Cd4SSeTe2 (P3m1); Stillinger-Weber (force field) (remark: without LO-TO splitting); highest-frequency Γ mode without LO–TO splitting 343 cm⁻¹
In2Ga2S5Se (#5); HSE06 (remark: without LO-TO splitting); highest-frequency Γ mode without LO–TO splitting 353 cm⁻¹